DFT results

With GGA-PBEsol, we obtain for the (110) facet of L10 FeNi (7.0 Å thick film) a magnetization M of 1.67 Bohr magnetons per atom.

Calculations on Ru₂Sn₃Pb (Fmm2, orthorhombic) with r2SCAN meta-GGA yield a theoretical band gap Eg of 0.00 eV.